First-principles data

Mo3Ag (Pm-3n, #223) was studied in LDA, where its density of states at the Fermi level equals 0.672 states/eV per atom.
Within PET-MAD-S 1.6 (machine-learned potential), Cd3SnSe2Te2 (Pmmm, #47) is found to have a formation energy of -0.46 eV per atom.